formula; symmetry; system; method; remark; m_e* [m_0]
trigonal Ga₃AlN₄; P3m1; +1.6% uniaxial strain along [0001], other dimensions held; DFT-PBEsol; -; 0.20
half-Heusler TiCoAs; -; -; DFT-PBEsol; -; 2.71
orthorhombic ZnSnN₂; Pna2₁; on the lattice of ZnGeN2; DFT-PBEsol; -; 0.08
Sc3InAlN5; R3m; at 4 GPa; rev-vdW-DF2; -; 0.47
monoclinic Ca₂ZrSnS₆; P2₁/c; -; DFT-r2SCAN; -; 0.52
triclinic C₅H₃IN₂O₂; P1; at 4 GPa; DFT (LDA); doubtful; 1.33
N; C2/m; at 0.5 GPa; GLLB-SC; doubtful: the differences between the cells may be largely numerical noise or rounding; 2.33
orthorhombic SnClI; Pnma; -; optB88-vdW; -; 0.34